Computed values

According to rigid-ion Morse (force field), GeSiO₄ (Cmmm) (sheared by +3% between the [010] and [100] axes) has an energy relative to the unstrained cell of 3.659 meV/atom and a shear stress of 4.385 GPa.